First-principles data

crystal & space group & theory & mean plasma frequency [eV] \\
\hline
Ge1 Zr3 & I$\bar{4}$2m & r2SCAN+rVV10, from the Fermi surface & 1.70 \\